Zn substituted for one Ti atom 0.2 Å below the TiN(100) surface was studied in rev-vdW-DF2 (remark: run without spin, though it may be magnetic), where its height of Zn relative to the top atomic plane of the clean surface equals 0.13 Å, its off-center displacement of Zn equals 0.30 Å, its d_min(Zn–N) equals 2.17 Å, its AIM atomic charge q_Zn equals 1.07 e and its largest shift in a host atom's position equals 0.06 Å.
Al-terminated NiAl(100) with one Ni atom 1.4 Å below the surface replaced by Zn was studied in rev-vdW-DF2, where its height of Zn relative to the top atomic plane of the clean surface equals -1.43 Å, its off-center displacement of Zn equals 0.07 Å, its d_min(Zn–Al) equals 2.57 Å, its d_min(Zn–Ni) equals 2.79 Å, its AIM atomic charge q_Zn equals -0.94 e and its largest shift in a host atom's position equals 0.14 Å.
Zn in place of one Ru atom in the top plane of the Al/Ru-terminated RuAl(110) surface was studied in rev-vdW-DF2, where its height of Zn relative to the top atomic plane of the clean surface equals 0.18 Å, its off-center displacement of Zn equals 0.20 Å, its d_min(Zn–Al) equals 2.66 Å, its d_min(Zn–Ru) equals 2.90 Å, its AIM atomic charge q_Zn equals -0.31 e and its largest shift in a host atom's position equals 0.11 Å.
Within rev-vdW-DF2, Zn in place of one Si atom 5.4 Å below the Si-terminated C49-TiSi2(021) surface (axes a < c < b) (remark: the real surface would probably be partly covered by its own adatoms) is found to have a height of Zn relative to the top atomic plane of the clean surface of -5.50 Å, an off-center displacement of Zn of 0.18 Å, a d_min(Zn–Si) of 2.41 Å, a d_min(Zn–Ti) of 2.61 Å, an AIM atomic charge q_Zn of -0.42 e and a largest shift in a host atom's position of 0.15 Å.